Relaxed structures from a DFT study of these cases:
- an O vacancy with added 2 F near the interface of Al2O3 on Si(001)
- an O vacancy near the interface of Al2O3 on Si(001)

They can include metastable forms and reference structures, such as a clean host or a free molecule. Learned potentials proposed many of the starting structures, and made any amorphous part.

A periodic cell (Al54F2H4O92Si104, charge -2), relaxed in r2SCAN:
256
Lattice="10.8885 0 0 0 10.8885 0 0.0498 0.3116 31.9149" pbc="T T T"
O 1.431 4.237 0.034
O 4.024 7.087 0.115
Si 0.216 5.287 0.539
Si 5.993 10.415 0.521
Si 8.352 2.571 0.573
Si 5.096 5.918 0.559
Si 10.68 0.432 0.711
Si 2.546 3.19 0.712
Si 3.032 8.242 0.743
Si 7.728 8.757 0.667
Si 1.367 6.951 1.825
Si 6.856 1.326 1.863
Si 9.55 4.159 1.893
Si 6.793 6.967 1.863
Si 9.483 9.693 1.912
Si 1.419 1.547 1.973
Si 4.092 4.337 2.001
Si 4.302 9.669 2.025
Si 2.835 0.155 3.246
Si 5.504 2.834 3.166
Si 8.196 5.589 3.179
Si 0.027 8.308 3.192
Si 10.883 2.851 3.337
Si 2.696 5.656 3.329
Si 8.199 0.134 3.373
Si 5.534 8.26 3.395
Si 4.148 1.534 4.617
Si 6.849 4.213 4.559
Si 9.55 6.954 4.581
Si 1.412 9.674 4.566
Si 9.559 1.5 4.707
Si 1.372 4.244 4.661
Si 4.096 6.954 4.697
Si 6.874 9.636 4.728
Si 0.071 0.127 5.972
Si 5.482 0.159 5.994
Si 2.767 2.871 5.972
Si 8.188 2.893 5.987
Si 0.013 5.617 5.981
Si 5.488 5.559 5.957
Si 2.745 8.341 5.989
Si 8.244 8.277 6.024
Si 1.414 1.499 7.343
Si 4.13 4.223 7.329
Si 6.846 6.917 7.346
Si 1.397 6.969 7.343
Si 9.608 9.666 7.346
Si 6.846 1.518 7.353
Si 9.558 4.247 7.35
Si 4.11 9.686 7.354
Si 2.755 0.145 8.71
Si 8.24 0.156 8.674
Si 0.039 2.866 8.681
Si 5.473 2.871 8.684
Si 2.778 5.597 8.665
Si 8.21 5.592 8.712
Si 0.058 8.323 8.702
Si 5.485 8.303 8.677
Si 4.119 1.513 10.041
Si 1.41 4.241 10.025
Si 6.85 4.21 10.046
Si 9.574 6.984 10.046
Si 6.874 9.675 10.018
Si 9.574 1.511 10.079
Si 4.136 6.936 10.057
Si 1.39 9.679 10.086
Si 5.532 0.18 11.341
Si 2.745 2.86 11.37
Si 8.181 2.855 11.422
Si 0.052 5.618 11.359
Si 5.542 5.593 11.397
Si 2.751 8.286 11.391
Si 8.226 8.339 11.397
Si 0.039 0.156 11.454
Si 4.177 9.683 12.626
Si 4.168 4.184 12.685
Si 9.547 4.289 12.697
Si 1.405 1.542 12.795
Si 6.841 1.479 12.826
Si 1.38 6.94 12.781
Si 6.932 6.947 12.769
Si 9.53 9.694 12.831
Si 10.834 2.932 14.047
Si 2.815 5.516 13.987
Si 5.515 8.345 13.973
Si 2.87 11.017 13.993
Si 5.465 2.858 14.147
Si 10.886 8.3 14.147
Si 8.3 5.625 14.174
Si 8.14 11.024 14.261
Si 4.153 6.978 15.229
Si 1.443 4.19 15.35
Si 1.458 9.717 15.316
Si 4.123 1.452 15.524
Si 9.474 1.65 15.533
Si 6.821 4.279 15.458
Si 6.746 9.539 15.576
Si 9.632 6.956 15.687
Si 0.481 0.622 16.407
Si 2.178 2.284 16.526
Si 5.676 5.931 16.631
Si 2.717 8.209 16.552
Si 0.594 5.853 16.743
Si 5.539 0.188 16.956
Si 8.232 3.17 16.959
Si 7.959 8.075 17.006
O 1.624 7.099 17.122
F 7.208 0.727 17.311
F 9.344 4.279 17.323
O 6.809 6.914 17.385
H 4.888 5.337 17.735
O 3.625 8.823 17.746
H 0.224 0.288 17.845
O 2.219 2.403 18.204
O 0.642 5.126 18.228
O 8.479 8.774 18.373
O 7.602 2.865 18.476
O 5.284 0.535 18.566
Al 7.14 1.122 19.177
Al 1.161 3.635 19.247
Al 1.761 0.896 19.3
O 1.638 10.057 19.389
O 8.835 0.631 19.524
Al 3.621 8.527 19.453
O 2.578 4.667 19.695
Al 1.208 6.074 19.749
O 5.292 7.655 19.743
O 0.441 2.051 19.752
O 7.888 5.572 19.796
O 5.529 4.65 19.875
Al 8.617 9.698 19.887
Al 6.257 6.232 20.014
O 2.245 7.541 20.007
O 10.689 7.206 20.09
Al 7.279 3.741 20.171
O 6.896 10.3 20.281
Al 4.78 0.531 20.378
O 3.1 1.22 20.436
O 6.267 2.078 20.424
Al 0.84 8.798 20.361
Al 9.852 1.602 20.595
Al 3.985 4.429 20.649
O 0.292 4.669 20.556
Al 9.078 6.64 20.608
O 4.341 9.698 20.57
O 10.156 9.659 20.789
Al 5.954 8.91 20.895
O 8.862 3.028 21.002
O 8.048 8.13 21.021
O 4.19 3.121 21.805
O 6.171 6.497 21.811
O 3.448 5.546 22.024
O 10.537 0.939 22.096
Al 2.966 1.846 22.085
O 6.886 3.991 22.075
Al 10.465 4.598 22.125
O 1.355 9.186 22.122
O 5.102 0.754 22.189
O 9.057 5.712 22.161
Al 5.824 2.468 22.277
O 1.642 3.094 22.37
Al 10.632 10.023 22.529
O 6.203 9.155 22.701
Al 8.361 3.097 22.849
Al 4.711 6.488 22.766
Al 8.18 8.423 22.835
O 7.382 1.653 22.986
Al 2.236 4.643 22.965
O 0.774 5.638 23.042
Al 6.666 10.926 23.009
Al 7.226 5.552 23.079
O 9.974 8.263 23.14
O 3.994 7.987 23.234
O 2.14 0.855 23.277
O 10.111 3.251 23.257
O 8.347 10.179 23.307
Al 0.516 1.943 23.36
Al 2.417 8.754 23.408
O 7.649 7.141 23.941
O 5.494 5.569 24.032
Al 10.909 7.003 23.951
O 5.325 2.718 24.114
O 8.009 4.332 24.25
Al 4.952 9.176 24.298
O 10.823 10.647 24.294
O 3.002 4.139 24.455
O 1.468 7.824 24.586
O 5.747 10.784 24.608
O 3.165 9.74 24.734
Al 4.755 4.216 24.768
Al 9.181 10.409 24.874
Al 1.992 0.402 25.032
Al 5.003 1.365 25.161
O 0.975 2.096 25.191
O 10.257 6.13 25.34
Al 8.869 5.041 25.573
Al 7.387 7.649 25.627
O 5.693 8.25 25.641
O 3.343 1.526 25.668
O 8.568 8.985 25.742
Al 2.284 3.129 25.836
O 8.547 0.554 26.201
Al 1.993 8.435 26.21
O 7.71 6.068 26.43
O 4.491 4.328 26.538
O 1.407 10.207 26.473
O 5.808 1.943 26.637
O 1.838 4.888 26.561
O 9.859 4.194 26.798
O 3.455 7.418 26.775
Al 0.272 5.723 26.913
Al 3.376 5.683 27.092
Al 7.333 1.328 27.183
O 0.784 7.5 27.182
Al 5.182 8.088 27.426
Al 8.209 9.715 27.387
Al 4.7 2.847 27.737
O 2.708 2.859 27.741
O 7.214 8.256 27.692
Al 0.389 10.822 27.793
Al 9.655 2.953 27.99
O 9.912 9.691 27.996
O 7.939 2.628 28.161
Al 7.595 6.555 28.163
O 7.042 10.856 28.242
O 10.597 1.495 28.338
O 5.629 6.506 28.264
O 4.671 9.415 28.37
O 9.419 6.859 28.522
Al 10.631 8.099 28.495
O 0.495 5.205 28.68
O 4.396 1.334 28.826
Al 1.881 4.169 28.892
O 3.297 5.248 28.872
Al 2.667 1.517 28.975
O 5.588 3.755 28.996
O 1.778 10.911 28.965
Al 5.434 10.731 29.148
O 7.943 5.198 29.286
Al 4.987 5.382 29.448
Al 7.279 3.608 29.543
Al 9.794 5.387 29.626
O 9.877 3.493 29.675
O 1.607 2.672 29.902
O 0.569 8.552 29.886
Al 10.813 2.057 30.213
Al 1.38 9.917 30.414
O 5.698 10.889 30.857
O 0.365 0.405 31.047
O 5.525 5.56 31.052
O 7.534 3.142 31.162
O 10.281 5.997 31.165
H 8.192 8.699 31.191
H 3.401 2.886 31.531
O 2.616 9.599 31.516
O 9.776 1.981 31.886

A periodic cell (Al54F2H4O92Si104, charge -1, net moment 1 μB), relaxed in r2SCAN:
256
Lattice="10.8885 0 0 0 10.8885 0 0.0498 0.3116 31.9149" pbc="T T T"
O 1.428 4.236 0.037
O 4.022 7.089 0.115
Si 0.214 5.286 0.53
Si 5.095 5.919 0.548
Si 5.993 10.413 0.51
Si 8.352 2.571 0.563
Si 10.679 0.432 0.695
Si 2.546 3.186 0.697
Si 3.029 8.245 0.735
Si 7.728 8.755 0.653
Si 1.365 6.951 1.815
Si 6.853 1.327 1.852
Si 9.549 4.159 1.884
Si 6.794 6.968 1.853
Si 9.482 9.691 1.899
Si 1.421 1.544 1.96
Si 4.091 4.334 1.987
Si 4.301 9.67 2.016
Si 2.832 0.154 3.24
Si 5.504 2.835 3.158
Si 8.195 5.587 3.172
Si 0.026 8.31 3.183
Si 10.885 2.85 3.327
Si 2.696 5.654 3.318
Si 8.196 0.133 3.362
Si 5.534 8.262 3.385
Si 4.146 1.535 4.606
Si 6.847 4.213 4.551
Si 9.549 6.955 4.571
Si 1.41 9.673 4.558
Si 9.558 1.499 4.693
Si 1.372 4.243 4.65
Si 4.096 6.953 4.682
Si 6.872 9.636 4.718
Si 0.068 0.126 5.968
Si 5.481 0.156 5.989
Si 2.763 2.873 5.968
Si 8.187 2.892 5.981
Si 0.014 5.613 5.974
Si 5.485 5.558 5.952
Si 2.744 8.339 5.982
Si 8.24 8.28 6.018
Si 1.41 1.5 7.337
Si 6.844 1.518 7.347
Si 4.127 4.224 7.325
Si 9.555 4.246 7.343
Si 6.842 6.919 7.34
Si 1.395 6.968 7.337
Si 4.107 9.685 7.348
Si 9.604 9.666 7.341
Si 2.751 0.143 8.707
Si 8.236 0.154 8.674
Si 0.035 2.867 8.681
Si 5.473 2.873 8.683
Si 2.775 5.596 8.667
Si 8.206 5.59 8.71
Si 0.055 8.324 8.7
Si 5.481 8.305 8.678
Si 4.117 1.514 10.036
Si 1.406 4.24 10.024
Si 6.848 4.21 10.046
Si 9.572 6.982 10.043
Si 6.869 9.676 10.018
Si 9.572 1.51 10.077
Si 4.133 6.937 10.056
Si 1.387 9.676 10.084
Si 5.527 0.181 11.344
Si 2.744 2.861 11.371
Si 8.18 2.856 11.425
Si 0.048 5.617 11.362
Si 5.538 5.591 11.401
Si 2.749 8.287 11.394
Si 8.223 8.338 11.399
Si 0.032 0.15 11.457
Si 4.173 9.685 12.63
Si 4.165 4.181 12.688
Si 9.544 4.288 12.7
Si 1.399 1.539 12.791
Si 6.837 1.481 12.824
Si 1.378 6.94 12.781
Si 6.926 6.947 12.771
Si 9.524 9.691 12.834
Si 2.814 5.516 13.996
Si 5.511 8.348 13.982
Si 2.863 11.016 14.004
Si 10.831 2.931 14.055
Si 5.463 2.861 14.152
Si 8.295 5.621 14.181
Si 10.88 8.298 14.154
Si 8.136 11.022 14.262
Si 4.149 6.98 15.236
Si 1.446 9.719 15.324
Si 1.441 4.188 15.356
Si 4.122 1.453 15.528
Si 9.47 1.646 15.536
Si 6.817 4.278 15.466
Si 6.748 9.536 15.584
Si 9.633 6.949 15.691
Si 0.47 0.623 16.421
Si 2.178 2.285 16.547
Si 5.671 5.93 16.642
Si 2.714 8.214 16.563
Si 0.593 5.848 16.757
Si 5.53 0.182 16.972
Si 8.232 3.17 16.971
Si 7.966 8.073 17.01
O 1.619 7.1 17.114
F 7.179 0.752 17.297
F 9.351 4.277 17.316
O 6.813 6.915 17.37
H 4.884 5.34 17.747
O 3.629 8.824 17.75
H 0.216 0.291 17.855
O 2.22 2.399 18.216
O 0.648 5.122 18.235
O 8.49 8.776 18.368
O 7.606 2.864 18.481
O 5.265 0.523 18.569
Al 7.144 1.116 19.193
Al 1.762 0.897 19.327
Al 1.162 3.636 19.27
O 1.63 10.062 19.38
O 8.844 0.631 19.514
Al 3.64 8.516 19.46
O 2.581 4.668 19.702
O 5.308 7.655 19.734
O 0.441 2.052 19.759
O 7.89 5.574 19.796
Al 1.213 6.075 19.764
O 5.53 4.651 19.877
Al 8.625 9.698 19.887
Al 6.261 6.229 20.03
O 2.251 7.543 20.001
O 10.693 7.207 20.09
Al 7.28 3.741 20.181
O 6.901 10.302 20.261
Al 4.78 0.529 20.392
O 6.263 2.074 20.424
Al 0.845 8.801 20.363
O 3.102 1.219 20.45
Al 9.85 1.6 20.601
O 0.291 4.672 20.563
Al 9.081 6.641 20.612
O 4.35 9.692 20.575
Al 3.988 4.431 20.659
O 10.16 9.661 20.789
Al 5.97 8.909 20.896
O 8.857 3.022 21
O 8.048 8.135 21.018
O 4.195 3.122 21.81
O 6.171 6.502 21.817
O 3.451 5.549 22.03
O 10.538 0.939 22.1
Al 2.969 1.853 22.098
O 6.886 3.992 22.076
Al 10.47 4.606 22.136
O 1.36 9.187 22.119
O 5.108 0.752 22.197
O 9.058 5.714 22.162
Al 5.826 2.468 22.286
O 1.646 3.101 22.373
Al 10.635 10.022 22.533
O 6.217 9.159 22.698
Al 4.713 6.491 22.776
Al 8.181 8.428 22.839
Al 8.363 3.099 22.853
O 7.385 1.655 22.988
Al 2.238 4.649 22.974
O 0.778 5.645 23.045
Al 6.673 10.928 23.023
Al 7.227 5.554 23.086
O 9.976 8.264 23.137
O 4 7.993 23.233
O 2.137 0.857 23.277
O 10.113 3.253 23.255
O 8.357 10.183 23.311
Al 0.518 1.946 23.362
Al 2.421 8.757 23.409
O 7.652 7.143 23.942
O 5.498 5.568 24.035
Al 10.912 7.009 23.955
O 5.326 2.717 24.117
O 8.013 4.333 24.25
Al 4.952 9.179 24.303
O 10.833 10.642 24.297
O 3.003 4.144 24.464
O 1.472 7.827 24.587
O 5.753 10.783 24.614
O 3.168 9.745 24.731
Al 4.759 4.215 24.774
Al 9.19 10.408 24.88
Al 1.988 0.399 25.03
Al 5.001 1.362 25.163
O 0.972 2.097 25.192
O 10.261 6.131 25.341
Al 8.871 5.043 25.574
Al 7.389 7.651 25.63
O 5.695 8.25 25.641
O 3.34 1.523 25.663
O 8.574 8.984 25.745
Al 2.285 3.123 25.836
O 8.555 0.555 26.203
Al 1.993 8.434 26.213
O 7.711 6.069 26.43
O 4.498 4.329 26.542
O 1.409 10.205 26.473
O 5.806 1.939 26.638
O 1.839 4.88 26.582
O 9.861 4.197 26.798
O 3.456 7.418 26.772
Al 0.271 5.725 26.915
Al 3.384 5.684 27.092
Al 7.334 1.325 27.179
O 0.785 7.5 27.186
Al 5.183 8.088 27.425
Al 8.213 9.713 27.39
Al 4.703 2.845 27.737
O 2.714 2.851 27.733
O 7.213 8.257 27.693
Al 0.388 10.824 27.787
Al 9.652 2.952 27.984
O 9.915 9.692 28.003
O 7.938 2.627 28.156
Al 7.594 6.556 28.163
O 7.044 10.855 28.241
O 10.599 1.498 28.333
O 5.628 6.505 28.261
O 4.668 9.413 28.372
O 9.416 6.863 28.526
Al 10.633 8.098 28.5
O 0.489 5.207 28.684
O 4.398 1.333 28.829
Al 1.881 4.17 28.861
O 3.299 5.246 28.87
Al 2.669 1.515 28.971
O 5.589 3.751 28.998
O 1.776 10.911 28.962
Al 5.434 10.731 29.139
O 7.941 5.198 29.285
Al 4.988 5.378 29.442
Al 7.281 3.606 29.536
Al 9.79 5.386 29.621
O 9.87 3.49 29.673
O 1.609 2.678 29.892
O 0.568 8.544 29.897
Al 10.818 2.059 30.195
Al 1.379 9.915 30.405
O 5.697 10.886 30.853
O 0.363 0.406 31.038
O 5.526 5.562 31.047
O 7.527 3.142 31.16
O 10.271 5.995 31.166
H 8.195 8.695 31.18
H 3.405 2.881 31.521
O 2.61 9.61 31.521
O 9.776 1.982 31.887

A periodic cell (Al54F2H4O92Si104), relaxed in r2SCAN:
256
Lattice="10.8885 0 0 0 10.8885 0 0.0498 0.3116 31.9149" pbc="T T T"
O 1.432 4.242 0.034
O 4.024 7.096 0.11
Si 0.218 5.291 0.52
Si 5.098 5.926 0.536
Si 5.997 10.417 0.499
Si 8.357 2.575 0.552
Si 7.732 8.758 0.638
Si 10.682 0.435 0.68
Si 2.55 3.189 0.68
Si 3.03 8.252 0.723
Si 6.855 1.332 1.84
Si 1.367 6.956 1.801
Si 6.799 6.972 1.838
Si 1.425 1.547 1.944
Si 9.553 4.162 1.873
Si 9.484 9.694 1.883
Si 4.094 4.337 1.973
Si 4.304 9.675 2.003
Si 5.506 2.839 3.143
Si 2.834 0.157 3.225
Si 8.198 5.59 3.158
Si 0.027 8.313 3.168
Si 8.197 0.134 3.345
Si 10.89 2.852 3.311
Si 2.697 5.656 3.302
Si 5.538 8.265 3.37
Si 6.849 4.217 4.535
Si 1.412 9.676 4.541
Si 4.148 1.539 4.59
Si 1.375 4.245 4.633
Si 9.551 6.957 4.555
Si 9.561 1.5 4.673
Si 4.099 6.956 4.663
Si 6.874 9.64 4.701
Si 5.487 5.561 5.939
Si 0.068 0.127 5.955
Si 5.483 0.158 5.976
Si 2.765 2.876 5.956
Si 8.19 2.894 5.966
Si 0.016 5.613 5.961
Si 2.745 8.34 5.967
Si 8.241 8.283 6.006
Si 1.41 1.502 7.323
Si 6.847 1.52 7.331
Si 4.129 4.226 7.312
Si 9.557 4.247 7.329
Si 6.843 6.921 7.327
Si 1.397 6.969 7.322
Si 4.108 9.686 7.333
Si 9.604 9.668 7.328
Si 2.753 0.144 8.7
Si 8.236 0.155 8.668
Si 0.035 2.869 8.675
Si 5.476 2.877 8.676
Si 2.776 5.597 8.661
Si 8.207 5.589 8.702
Si 0.056 8.325 8.693
Si 5.481 8.309 8.673
Si 4.119 1.517 10.025
Si 1.406 4.242 10.016
Si 6.85 4.212 10.042
Si 4.134 6.939 10.05
Si 9.574 6.981 10.035
Si 6.868 9.68 10.012
Si 9.572 1.51 10.07
Si 1.389 9.676 10.076
Si 5.524 0.183 11.348
Si 2.748 2.864 11.373
Si 8.182 2.857 11.429
Si 0.047 5.616 11.366
Si 5.537 5.59 11.405
Si 2.751 8.29 11.399
Si 8.223 8.339 11.399
Si 0.029 0.146 11.457
Si 4.171 9.689 12.636
Si 4.166 4.183 12.694
Si 9.547 4.287 12.706
Si 1.398 1.537 12.785
Si 6.837 1.483 12.826
Si 1.379 6.94 12.782
Si 6.924 6.95 12.771
Si 9.523 9.689 12.836
Si 2.815 5.517 14.011
Si 5.512 8.351 13.995
Si 2.858 11.018 14.019
Si 10.833 2.929 14.07
Si 5.464 2.864 14.163
Si 8.293 5.619 14.191
Si 10.88 8.298 14.166
Si 8.136 11.018 14.268
Si 4.147 6.984 15.246
Si 1.437 9.725 15.338
Si 1.443 4.188 15.369
Si 4.122 1.454 15.538
Si 9.467 1.643 15.541
Si 6.815 4.279 15.478
Si 6.75 9.537 15.596
Si 9.635 6.946 15.698
Si 0.46 0.625 16.442
Si 2.182 2.286 16.572
Si 2.713 8.221 16.578
Si 5.668 5.932 16.656
Si 0.593 5.845 16.774
Si 5.526 0.181 16.992
Si 8.234 3.17 16.985
Si 7.973 8.074 17.017
O 1.616 7.102 17.106
F 7.161 0.766 17.293
F 9.362 4.274 17.306
O 6.819 6.916 17.359
H 4.881 5.343 17.761
O 3.638 8.825 17.756
H 0.201 0.293 17.871
O 2.23 2.398 18.231
O 0.655 5.121 18.246
O 8.505 8.78 18.364
O 7.612 2.865 18.487
O 5.247 0.519 18.576
Al 7.152 1.111 19.213
Al 1.167 3.64 19.295
Al 1.766 0.899 19.356
O 1.626 10.067 19.368
O 8.855 0.634 19.509
Al 3.659 8.509 19.47
O 2.587 4.671 19.71
O 5.325 7.658 19.729
O 0.441 2.057 19.759
O 7.896 5.579 19.799
Al 1.221 6.078 19.784
O 5.534 4.655 19.881
Al 8.636 9.699 19.888
Al 6.268 6.231 20.048
O 2.26 7.547 19.998
O 10.7 7.21 20.093
Al 7.283 3.745 20.194
O 6.909 10.304 20.241
Al 4.779 0.531 20.409
O 6.261 2.075 20.426
Al 0.853 8.807 20.366
O 3.103 1.22 20.469
Al 9.853 1.604 20.607
O 0.295 4.675 20.574
Al 9.089 6.643 20.622
O 4.361 9.691 20.58
Al 3.995 4.436 20.671
O 10.168 9.664 20.787
Al 5.986 8.912 20.898
O 8.855 3.022 21.001
O 8.053 8.141 21.017
O 4.201 3.124 21.816
O 6.174 6.511 21.825
O 3.456 5.555 22.037
O 10.55 0.942 22.095
Al 2.969 1.864 22.113
O 6.889 3.997 22.08
O 1.368 9.195 22.117
O 5.119 0.752 22.205
Al 10.479 4.61 22.152
O 9.064 5.714 22.166
Al 5.83 2.471 22.297
O 1.648 3.108 22.383
Al 10.64 10.027 22.535
O 6.233 9.166 22.697
Al 4.716 6.498 22.787
Al 8.186 8.436 22.844
Al 8.367 3.106 22.86
O 7.392 1.661 22.992
Al 2.244 4.655 22.986
Al 6.683 10.934 23.034
Al 7.231 5.56 23.097
O 0.784 5.653 23.052
O 9.983 8.271 23.134
O 4.008 8.005 23.233
O 2.142 0.861 23.285
O 10.116 3.251 23.259
O 8.368 10.192 23.31
Al 0.518 1.94 23.375
Al 2.429 8.77 23.41
O 7.66 7.149 23.945
O 5.505 5.573 24.041
Al 10.919 7.02 23.96
O 5.332 2.722 24.121
O 8.018 4.338 24.254
Al 4.958 9.186 24.31
O 10.836 10.66 24.293
O 3.011 4.151 24.472
O 1.479 7.84 24.587
O 5.764 10.787 24.621
O 3.179 9.754 24.735
Al 4.768 4.22 24.782
Al 9.197 10.418 24.881
Al 2.002 0.406 25.038
Al 5.01 1.366 25.168
O 0.98 2.101 25.2
O 10.267 6.141 25.344
Al 8.877 5.052 25.577
Al 7.397 7.659 25.633
O 5.701 8.254 25.641
O 3.35 1.529 25.666
O 8.582 8.993 25.745
Al 2.291 3.127 25.841
O 8.566 0.563 26.206
Al 2 8.44 26.216
O 7.717 6.076 26.432
O 4.506 4.336 26.547
O 1.414 10.21 26.47
O 5.814 1.946 26.64
O 1.845 4.884 26.593
O 9.868 4.208 26.799
O 3.463 7.424 26.771
Al 0.276 5.734 26.918
Al 3.391 5.692 27.092
Al 7.341 1.331 27.179
O 0.793 7.508 27.189
Al 5.188 8.094 27.424
Al 8.221 9.72 27.391
O 2.722 2.855 27.732
Al 4.71 2.851 27.738
O 7.22 8.265 27.692
Al 0.391 10.833 27.778
Al 9.657 2.961 27.98
O 9.923 9.699 28.008
O 7.944 2.634 28.154
Al 7.599 6.565 28.163
O 7.051 10.862 28.241
O 10.607 1.508 28.329
O 5.635 6.513 28.262
O 4.67 9.418 28.37
O 9.421 6.871 28.526
Al 10.64 8.105 28.503
O 0.493 5.215 28.688
O 4.403 1.339 28.829
Al 1.887 4.178 28.847
O 3.305 5.254 28.871
Al 2.675 1.521 28.966
O 5.594 3.755 28.999
O 1.779 10.917 28.957
Al 5.439 10.737 29.13
O 7.945 5.206 29.287
Al 4.994 5.383 29.435
Al 7.287 3.613 29.53
Al 9.792 5.393 29.616
O 9.872 3.496 29.673
O 1.617 2.686 29.89
O 0.572 8.542 29.906
Al 10.827 2.065 30.179
Al 1.384 9.919 30.395
O 5.699 10.891 30.847
O 0.364 0.411 31.029
O 5.533 5.566 31.043
O 7.526 3.148 31.158
O 10.266 6.001 31.166
H 8.199 8.696 31.167
H 3.415 2.885 31.511
O 2.61 9.625 31.521
O 9.778 1.986 31.886
